DFT results

Compound & Symmetry & Case & Functional & Remark & Electron effective mass [m_e] & lab value \\
\hline
HgCdBr4 & - & 2D sheet, +1.6% uniaxial strain in its plane, at right angles to a shortest lattice vector & DFT-PBE & - & 0.48 & - \\
In2Ga3P5 & R3m & - & DFT-PBE & - & 0.07 & - \\
Ti2Sc2O7 & C2/m, no. 12 & +1.5% biaxial strain in the (010) plane, other dimensions held & DFT-PBE & doubtful & 3.38 & - \\
TaSbO5 & Pm & - & PW91 & - & 0.47 & - \\
AlIn3P3As & P3m1, no. 156 & +1.5% uniaxial strain along [0001] & DFT (LDA) & doubtful: the gap is so narrow that the bands may be inverted & 0.04 & - \\
AlBa3PO7 & P63mc, no. 186 & - & TPSS & - & 0.52 & - \\
Zn4HgSe4Te & Imm2, no. 44 & +1.2% biaxial strain in the (001) plane & PBEsol+D3 & - & 0.07 & - \\
AlGaB2N4 & P3m1, no. 156 & +0.75% biaxial strain in the (0001) plane & DFT-PBEsol & - & 0.68 & - \\
Al2InP2As & Imm2, no. 44 & on the lattice of GaAl2P2As & DFT-PBE & - & 0.33 & - \\
ZnPb2S2Se & Cm, no. 8 & - & DFT-PBE & doubtful: the cell's symmetry or starting geometry may have kept it from a lower structure & 0.28 & - \\
AlB7N8 & P-6m2, no. 187 & - & PBE+D3(BJ) & - & 0.70 & - \\
15R-SiC & R3m & +2.25% shear strain between [0001] and [11-20] & DFT-PBEsol & - & 0.35 & unstrained SiC (15R, R3m): electron mass = 1 m_e \\
Al2PAs & P3m1, no. 156 & -1.5% biaxial strain in the (11-20) plane & PBE+D3 & - & 0.34 & - \\
GeSi3O8 & P-4m2, no. 115 & - & revPBE+D3 & - & 1.08 & - \\
Rb5Cl3Br2 & Immm, no. 71 & +1% biaxial strain in the (001) plane & DFT-PBE & - & 0.40 & - \\
Cd3MnTe4 & Pmm2 & - & DFT-PBEsol & - & 0.13 & - \\
SnAl2SrO6 & I-42m, no. 121 & at 6 GPa & DFT-r2SCAN & - & 0.39 & - \\
scheelite-type ReAgO4 & - & - & DFT-PBE & - & 1.04 & - \\
SnO & Pmn21, no. 31 & -3% biaxial strain in the (010) plane & rVV10 & - & 0.31 & - \\
Ti3HfO8 & Cmmm, no. 65 & +3% biaxial strain in the (100) plane, other dimensions held & optB88-vdW & doubtful & 1.14 & - \\
Al2InSb3 & P3m1, no. 156 & at 1.5 GPa & DFT-PBEsol & doubtful & 0.07 & - \\
VInMg2O6 & Cc, no. 9 & - & WC & doubtful & 4.43 & - \\
Al5YN6 & P4/mmm & - & DFT-r2SCAN & - & 0.23 & - \\
Ta2LiCsO6 & Amm2, no. 38 & - & DFT-PBE & - & 0.61 & - \\
GaInSc2O6 & P1, no. 1 & P1 order with 57% unlike pairs & DFT-r2SCAN & - & 0.42 & - \\
Ge7Si5 & C2, no. 5 & - & DFT-PBEsol & doubtful & 0.26 & - \\
Mg3SeTe2 & P3m1 & - & RPBE & - & 0.21 & - \\
Ga2InSc2Y2N7 & Imm2, no. 44 & - & DFT-PBEsol & doubtful & 0.34 & - \\
BaPbZr2O6 & Pmm2 & +3% biaxial strain in the (100) plane & DFT-r2SCAN & doubtful & 0.74 & - \\
tetragonal K2SnCl6 & P4/mnc & - & DFT (LDA) & - & 0.54 & - \\
Hf2ZrTiO8 & C222 & - & DFT-PBEsol & - & 0.85 & - \\
AlGa3N4 & Cm, no. 8 & - & optB88-vdW & - & 0.19 & - \\